With r²SCAN, we obtain for Ir(111)/Ru(0001) (coherent interface, interfacial solute: Th) (energetically preferred site, coverage of one solute per 0.77 nm², surface cells matched 1:1, misorientation 0°, Ru in-plane strains 0.5% and 0.5%) (remark: an idealized interface, with no sites tried inside the Ru) a r_min(Th–Ir) measured from the solute of 2.79 Å, a Bader charge of the thorium solute of 1.67 e and a site volume of the Th solute from Voronoi tessellation of 15.7 Å3.